{"compound": "W3MoSe4Te4", "space_group": "P-6m2", "system": "Nb substituting for Mo, 1 in 4", "method": "DFT-HSE06", "remark": "doubtful: it includes the strain energy of another functional's geometry", "substitution energy [eV]": -0.90}